Q: What does r²SCAN give for BaN4 (P-1)?
A: The elastic constant C44 is 20.6 GPa, the elastic constant C55 is 39.7 GPa, the elastic constant C66 is 9.8 GPa, the elastic constant C14 is -0.6 GPa, the elastic constant C15 is -10.9 GPa and the elastic constant C16 is 1.6 GPa.